First-principles data

According to r2SCAN meta-GGA, Pb2La2SO3Cl2 (Pm) (remark: doubtful: the cell and its end members may not have kept one structure) has an energy of mixing from LaPbO2Cl and LaPbS2Cl in the P21/m structure of 87.53 meV/atom.